Calculations on a slab cut parallel to the (110) plane of BeGeN₂ (about 7 Å thick (on the ordered crystal's own axes), with Mg for the outermost Be) with PBEsol yield an IP of 4.45 eV. With PBEsol, we obtain for cesium calcium iodide (101̄0) (R3̄c, no. 167) (5.0 Å film) a surface energy γ of 0.16 J/m². Calculations on a neutral native Hf interstitial in Hf₄ZrC₅ (I4/mmm, no. 139) (50-atom cell, from the pure elements) with r2SCAN yield a formation energy E_f of 9.95 eV. Calculations on HfSnS₃Se (1 1 0) (Imm2, no. 44) (15.6 Å film) with r2SCAN+SOC yield an EA of 5.33 eV.